Calculated properties

| crystal | space group | method | remark | largest on-site spin moment [μ_B] |
|---|---|---|---|---|
| BaSrCrNbO6 | F-43m | WC | not the ground state | 2.458 |
| CuAgMnSiS4 | I-4 | SCAN | - | 4.396 |